First-principles data

α-quartz SiO2(10-10) with a vicinal silanol density of 7.6 nm⁻², band of the Si-O stretch of OH bonded to Si (mixed with the motion of the slab's own bonds; the 3rd highest in wavenumber of 3 such; one mode per cell) at the reacting site after the step O-H* + HfCl4 → O-HfCl3* + HCl, cell area 1.3 nm²
functional: PBEsol
remark: such values missed their lab check in r2SCAN+rVV10; the product may have lower forms
harmonic wavenumber: 850 cm-1